Simulation summary

C3Th4 (space group Pm-3m)
functional: r²SCAN
net moment: 0.00 μB/atom